crystal; space group; system; functional; remark; result
NaNiSO4F; C2/c; substitutional Li impurity at the Na site, 1 out of 4; DFT-r2SCAN; not the ground state; "net spin magnetic moment per cell 8 Bohr magnetons; maximum atom-resolved spin moment 1.731 Bohr magnetons"
Ba2LaTaO6; R-3; substitutional Y impurity at the Ta site, 1 out of 4; r2SCAN+rVV10; -; "net spin magnetic moment per cell 1.99 Bohr magnetons; maximum atom-resolved spin moment 0.263 Bohr magnetons"
InGa4Al2N7; Cm; neutral N vacancy (site 3 of 7), 42-atom supercell; DFT-PBEsol; doubtful: it relaxed to a cell whose proportions differ from the given one's by over 8%; "net spin magnetic moment per cell 0.875 Bohr magnetons; maximum atom-resolved spin moment 0.089 Bohr magnetons"
ZrTiO4; I41md; neutral O vacancy (next to 2 Ti and 1 Zr), 36-atom supercell; vdW-DF-C09; -; "net spin magnetic moment per cell 2 Bohr magnetons; maximum atom-resolved spin moment 0.364 Bohr magnetons"
ThNAt; P4/nmm; neutral N vacancy, 24-atom supercell; r2SCAN+D3(BJ); -; "net spin magnetic moment per cell 1 Bohr magnetons; maximum atom-resolved spin moment 0.071 Bohr magnetons"
Cs3MnH5; I4/mcm; substitutional Ba impurity at the Cs site (8-fold site), 1 out of 12; r2SCAN+rVV10; -; "net spin magnetic moment per cell 19 Bohr magnetons; maximum atom-resolved spin moment 3.660 Bohr magnetons"
RbKSc2S4; P-6m2; neutral S vacancy (site 1 of 2), 32-atom supercell; DFT-PBEsol; doubtful; "net spin magnetic moment per cell 0.444 Bohr magnetons; maximum atom-resolved spin moment 0.032 Bohr magnetons"
BaPdNiO4; Imma; substitutional Sr impurity at the Ba site, 1 out of 4; PBEsol+SOC; -; "net spin magnetic moment per cell 7.979 Bohr magnetons; maximum atom-resolved spin moment 1.442 Bohr magnetons; largest single-atom μ_orb (magnitude) 0.118 Bohr magnetons"